## TiNbN2 (space group P4/mmm), dilute Si dopant
r²SCAN results
ΔH_sol(Si on N site): 3.64 eV
enthalpy of solution of Si substituting for N at the solubility limit: 4.56 eV
change in supercell volume on replacing one nitrogen atom with silicon: 11.9 Å^3

## Zr7N8 (space group P-1), dilute Si dopant
r²SCAN results
ΔH_sol(Si on N site): 3.86 eV
enthalpy of solution of Si substituting for N at the solubility limit: 5.56 eV
change in supercell volume on replacing one nitrogen atom with silicon: 9.7 Å^3